DFT results

| Formula | Space group | Case | Method | Remark | Transverse ordinary magnetoresistance Δρ/ρ_0 (three-axis mean, B × mean free path = 100 T·nm) [%] | Transverse ordinary magnetoresistance Δρ/ρ_0 (three-axis mean, B × mean free path = 1000 T·nm) [%] | Relative resistivity change from orbital motion in a longitudinal magnetic field, averaged over three axes at Bℓ = 100 T nm [%] | Relative resistivity change from orbital motion in a longitudinal magnetic field, averaged over three axes at Bℓ = 1000 T nm [%] |
|---|---|---|---|---|---|---|---|---|
| MoSi2-type Zr2Pd | I4/mmm | r2SCAN structure | PBEsol + Boltzmann transport with a constant mean free path | not checked against measurements | 0.71 | 25 | 0.36 | 13 |
| In1 La2 Rh2 | P4/mbm | r2SCAN-relaxed structure | r²SCAN with spin–orbit coupling + Boltzmann transport with a constant mean free path | not checked against measurements | 3.2 | 86 | 0.72 | 14 |
| Ge1 Ir1 La1 | I41md | r2SCAN-relaxed structure | r²SCAN + Boltzmann transport with a constant mean free path | not checked against measurements | 1.4 | 35 | 0.55 | 7.6 |
| Ba1 Cu1 Sn2 | Cmcm | r2SCAN-relaxed structure, c < a < b | r²SCAN + Boltzmann transport with a constant mean free path | not checked against measurements | 3.8 | 85 | 1.7 | 22 |
| La2C2Cl | C2/c | r2SCAN structure, axes b < c < a | LAK + Boltzmann transport with a constant mean free path | not checked against measurements | 1.2 | 39 | 1.4 | 37 |
| Li1 Pd1 | P-6m2 | r2SCAN-relaxed structure | r²SCAN + Boltzmann transport with a constant mean free path | not checked against measurements | 0.33 | 10 | 0.008 | 0.26 |
| MgGa2 | Pbam | r2SCAN structure, axes c < a < b | r²SCAN + Boltzmann transport with a constant mean free path | not checked against measurements | 3.4 | 69 | 1.5 | 19 |
| Rh3 Si2 Y1 | Imma | r2SCAN-relaxed structure, c < a < b | PBEsol + Boltzmann transport with a constant mean free path | not checked against measurements | 2.2 | 69 | 0.88 | 15 |